When an adlayer of NO on Ru(10-15) (1.35 nm² cell) is calculated with RPBE//rev-vdW-DF2, the average chemisorption or physisorption energy per adsorbate at 0.7 per nm², negative if bound is -2.26 eV, the average chemisorption or physisorption energy per adsorbate at 3.0 per nm², negative if bound is -2.33 eV, the average chemisorption or physisorption energy per adsorbate at 4.4 per nm², negative if bound is -2.30 eV, the average chemisorption or physisorption energy per adsorbate at 5.9 per nm², negative if bound is -2.35 eV, the average chemisorption or physisorption energy per adsorbate at 7.4 per nm², negative if bound is -2.20 eV and the average chemisorption or physisorption energy per adsorbate at 8.9 per nm², negative if bound is -2.14 eV. When AlF adsorbed on Mo(321) (1.11 nm² cell) is calculated with rev-vdW-DF2 (remark: not checked against measurements; lies above a mixture of thinner and denser layers in rev-vdW-DF2), the average chemisorption or physisorption energy per adsorbate at 3.6 per nm², negative if bound is -3.15 eV, the average chemisorption or physisorption energy per adsorbate at 7.2 per nm², negative if bound is -3.07 eV, the average chemisorption or physisorption energy per adsorbate at 9.0 per nm², negative if bound is -3.09 eV and the average chemisorption or physisorption energy per adsorbate at 11.7 per nm², negative if bound is -3.02 eV. We ran r²SCAN+rVV10//rev-vdW-DF2 on molecularly adsorbed 1,3-cyclohexadiene on Ir (111) (1.61 nm² cell, chd: 1,3-cyclohexadiene) (remark: not checked against measurements; at best metastable in rev-vdW-DF2; a forced packing, past saturation) and found that its average chemisorption or physisorption energy per adsorbate at 4.3 per nm², negative if bound is -1.20 eV and its average chemisorption or physisorption energy per adsorbate at 5.6 per nm², negative if bound is 0.03 eV. We ran optB88-vdW//rev-vdW-DF2 on C2H4 adsorbed on Rh(111) (1.01 nm² cell) (remark: a forced packing, past saturation) and found that its average chemisorption or physisorption energy per adsorbate at 7.0 per nm², negative if bound is -0.73 eV and its average chemisorption or physisorption energy per adsorbate at 7.9 per nm², negative if bound is -0.19 eV.